{"formula": "Hf", "sg": "P6/mmm", "case": "(0001) surface, 16.2 Å film", "xc": "PBE", "work function Φ [eV]": 3.2, "expt.": "Hf (P63/mmc): work function 3.9 eV (commercially pure, 0.2-3% Zr)"}
{"formula": "Ag2MgGeTeS3", "sg": "Cc, #9", "xc": "PBEsol", "conduction-band effective mass [m₀]": 0.16}
{"formula": "ordered TaAs0.5P0.5", "sg": "Imm2, #44", "case": "(010) facet, thickness t = 6.8 Å", "xc": "LDA", "DOS within ~0.2 eV of EF [states/eV per atom]": 0.513}
{"formula": "Li2CaGeO4", "sg": "I-42m", "case": "(100) surface, 10.3 Å film", "xc": "PBEsol", "ionization potential (IP) [eV]": 7.0}
{"formula": "ScGa3O6", "sg": "Cm, #8", "case": "neutral Ga vacancy (V_Ga) (site 1 of 3), 30-atom supercell", "xc": "HSE06", "theoretical largest eigenvalue gap in the neighborhood of the Fermi level [eV]": 1.976, "theoretical HOMO-LUMO energy gap ΔEHL [eV]": 1.268, "total spin magnetic moment of the cell [Bohr magnetons]": 3, "maximum local spin moment [Bohr magnetons]": 0.777}
{"formula": "Cd2SSe", "sg": "R-3m", "case": "Cl substituting for S, 25% Cl", "xc": "PBE+D3", "remark": "doubtful", "DOS within ~0.4 eV of EF [states/eV per atom]": 0.098}
{"formula": "Ti2NbN3", "sg": "Immm, #71", "case": "(010) facet, thickness t = 6.5 Å", "xc": "PBE", "γ_surf [J m⁻²]": 1.3}
{"formula": "Si4N4SeO", "sg": "Cm, #8", "case": "neutral N self-interstitial (N_i), relative to the pure elements, supercell of 30 atoms", "xc": "SevenNet-0+D3(BJ) (machine-learned potential)", "E_f [eV]": 3.4}
{"formula": "V2FePd", "sg": "P4/mmm, #123", "xc": "PET-OMat-S (machine-learned potential)", "lowest zone-center optical phonon frequency (negative if imaginary) [cm^-1]": 102.7}
{"formula": "NiAs-type SnCu", "case": "(10-10) facet, thickness t = 3.6 Å", "xc": "PET-OMAD-S (machine-learned potential)", "γ_surf [J m⁻²]": 0.8}
{"formula": "TiGaSb", "sg": "Fdd2", "xc": "PET-OMat-S (machine-learned potential)", "atomic volume [Å^3/atom]": 19}
{"formula": "ordered TiSi0.5Ge0.5", "sg": "C2/m, #12", "case": "(010) facet, thickness t = 7.3 Å", "xc": "PBEsol", "DOS within ~0.2 eV of EF [states/eV per atom]": 0.756}
{"formula": "Li2PdH4", "sg": "I4/mmm", "case": "(101) surface, 14.7 Å film", "xc": "PBE", "film thickness t from the outermost nuclear positions [Å]": 12.91, "minimum nearest-neighbour distance [Å]": 1.643}
{"formula": "PtPdAuIn", "sg": "Pmm2", "case": "(110) surface, 4.8 Å film", "xc": "PBEsol", "work function Φ [eV]": 4.9}
{"formula": "Ge2BiSbTe5", "sg": "Cm, #8", "case": "neutral F at an interstitial site (F_i), relative to the pure elements, supercell of 36 atoms", "xc": "LDA", "remark": "doubtful: it includes the strain energy of another functional's geometry", "E_f [eV]": -1.5}
{"formula": "In2AlNP2", "sg": "P3m1, #156", "case": "(11-20) facet, thickness t = 5.8 Å", "xc": "PBEsol", "theoretical min. direct gap [eV]": 0.709}
{"formula": "ordered SnS0.6Se1.4", "sg": "P3m1, #156", "case": "substitutional P impurity at the Se site (P_Se) (site 6 of 7), P doping level: 14.3%", "xc": "rev-vdW-DF2", "lattice parameter a [Å]": 3.878, "c [Å]": 28.60, "average distance from the dopant site to its 3 nearest neighbors [Å]": 2.551, "ΔV/V (per-atom volumes) [%]": -2.629}
{"formula": "FeAlO3", "sg": "R32, #155", "xc": "PBEsol", "lattice parameter a [Å]": 4.885, "c [Å]": 13.31}
{"formula": "ordered PtGe0.5Si0.5", "sg": "P21/m, #11", "case": "(010) facet, thickness t = 5.5 Å", "xc": "PBEsol", "work function Φ [eV]": 4.8}
{"formula": "AuPdSn2", "case": "(11-20) film, about 8 Å thick, with Ag for the outermost Sn", "xc": "r²SCAN", "remark": "doubtful", "DOS within ~0.2 eV of EF [states/eV per atom]": 0.367}
{"formula": "AlN", "case": "(11-20) facet, thickness t = 6.3 Å", "xc": "PBE0@PBE", "CBM depth below vacuum [eV]": 2.4, "expt.": "AlN (wurtzite, P63mc): electron affinity 1.9 eV (298 K)"}
{"formula": "Pd3Ni", "sg": "C2/c, #15", "xc": "MACE-MPA-0 (machine-learned potential)", "E_form [eV per atom]": 0.0}
{"formula": "CdIn2S4", "sg": "I41/amd, #141", "case": "substitutional P impurity at the S site (P_S), 1-in-16 replacement", "xc": "PBEsol+D3", "remark": "doubtful: the moment doesn't fit the electron count, so bands are partly filled on this k-mesh", "total spin magnetic moment of the cell [Bohr magnetons]": 0.892, "maximum local spin moment [Bohr magnetons]": 0.170}
{"formula": "GeH", "case": "neutral H vacancy (V_H) in a sheet, 36-atom supercell", "xc": "PBEsol", "out-of-plane distance between the outermost atoms [Å]": 3.919, "mean outward NN displacement Δr around the defect [Å]": -0.808, "largest host-atom relaxation distance [Å]": 0.808}